First-principles data

When the Ni5Pd(10-10) surface (P-3m1) (4.4 Å film) is calculated with HSE (remark: doubtful: the cells may be in different spin or electronic states, so their differences needn't come from the stated change), the work function is 4.36 eV.

When a (10-11) film of HfB2 (about 15 Å thick, with Zr for the outermost Hf) is calculated with N12, the work function is 3.78 eV.

When the MnRu4V5(101) surface (P4/mmm) (11.5 Å film) is calculated with GGA-PBEsol, the work function is 4.07 eV.

When the BIr2Zn2(100) surface (P4/mbm) (5.7 Å film) is calculated with r²SCAN+SOC, the work function is 4.49 eV.

When the (10-10) surface of Ni5Al (P-62m) (3.7 Å film) is calculated with LDA, the work function is 4.34 eV.

We ran r²SCAN+SOC on the (110) surface of TiNb2Mo (Fm-3m) (4.5 Å film) and found that its work function is 4.36 eV.

We ran GGA-PBEsol on the Nb5Sn(100) surface (Cmmm) (4.6 Å film) and found that its work function is 4.49 eV.

When the AuSiY(10-10) surface (P-62m) (6.0 Å film) is calculated with HSE12, the work function is 3.08 eV.

We ran HSE on the CHf3N4Zr2(110) surface (I4/mmm) (9.1 Å film) and found that its work function is 2.02 eV.

When the (10-10) surface of Ta2PtAl3 (P63/mmc) (8.9 Å film) is calculated with GGA-PBEsol, the work function is 4.11 eV.

When a (010)-oriented film of AsAuTe (about 8 Å thick (on the ordered crystal's own axes), with P for the outermost As) is calculated with HSE03, the work function is 4.88 eV.

When the MoSiTa(010) surface (Ima2) (9.0 Å film) is calculated with HISS, the work function is 3.83 eV.